Task: estimate the transition-state theory on r²SCAN+rVV10 result for the reaction O-[C3H9Si]* + GaMe3 → O-GaMe2* + [C3H9Si]Me (GaMe3 = trimethylgallium) at a full inhibitor layer of (dimethylamino)trimethylsilane (bound by SiMe3(NMe2) + H* → SiC3H9* + C2H7N; 2.5 per nm²) on amorphous HfO₂ with 6.7 OH/nm² (1.19 nm² cell, gas at 10 Pa) (remark: not checked against measurements; one patch of a glass that a learned potential made; with estimated vibrations).
Answer: log10(ν / s⁻¹) of the reaction out of the adsorbed state at 250 °C 13.1 and lg(k/s⁻¹) for the reaction starting from the adsorbed state, 250 °C -11.1

Q: What does r²SCAN+rVV10 give for MoCl5 adsorbed on a full inhibitor layer of 1-octanethiol (bound by OctSH → C8H17S* + ½ H2; 6.1 per nm²) on bare W(110) (1.48 nm² cell) (remark: the adsorbed precursor is ionized, so this holds only at about one per cell)?
A: The shortest Cl–H distance between the molecule and an inhibitor (Cl in the molecule, H in the inhibitor) is 2.84 Å, the vertical distance of the precursor's Mo above the undisturbed layer's highest heavy atom is 3.7 Å and the total Bader charge of the adsorbed molecule is -0.41 e.

Task: estimate the rev-vdW-DF2//r²SCAN+rVV10 result for the reaction [C4H7O2]* + Ru(EtCp)2 → EtCp* + [C4H7O2]Ru(EtCp)* (Ru(EtCp)2 = bis(ethylcyclopentadienyl)ruthenium) at a full inhibitor layer of butanoic acid (bound by nPrCOOH → C4H7O2* + ½ H2; 5.6 per nm²) on pristine TiN(100) (1.78 nm² cell) (remark: not checked against measurements; from a constrained structure, not a true saddle).
Answer: E_TS relative to the separated reactants 7.82 eV and activation energy E_a referenced to the adsorbed state 8.33 eV

Q: What does transition-state theory on rev-vdW-DF2//r²SCAN+rVV10 give for the reaction O-H* + Ru(EtCp)(NC4H4) → O-Ru(EtCp)* + pyrrole (Ru(EtCp)(NC4H4) = (ethylcyclopentadienyl)(pyrrolyl)ruthenium) at a full inhibitor layer of (dimethylamino)trimethylsilane (bound by SiMe3(NMe2) + H* → SiC3H9* + C2H7N; 2.8 per nm²) on amorphous SiO₂ with 4.1 OH/nm² (1.45 nm² cell, gas at 10 Pa) (remark: not checked against measurements; one patch of a glass that a learned potential made; the slab has a lower form; with estimated vibrations)?
A: The Arrhenius parameter E_a for the rate constant from the adsorbed state at 250 °C is 0.71 eV, the lg(k/s⁻¹) for the reaction starting from the adsorbed state, 250 °C is 5.2 and the log10 of the reactive uptake coefficient at 250 °C is -12.4.

Q: What does r²SCAN+rVV10 give for the reaction Hf(MeCp)2Me2 → Hf(MeCp)Me2* + MeCp* (Hf(MeCp)2Me2 = dimethylbis(methylcyclopentadienyl)hafnium) at a full inhibitor layer of aniline (bound by aniline → C6H6N* + ½ H2; 1.9 per nm²), less one molecule per cell, on bare Ru(0001) (1.57 nm² cell) (remark: not checked against measurements; from a constrained structure, not a true saddle; other bonds change too)?
A: The E_TS relative to the separated reactants is -1.98 eV and the shift of the transition-state energy by the inhibitor, inhibited less uninhibited surface, each at its best site is 0.95 eV.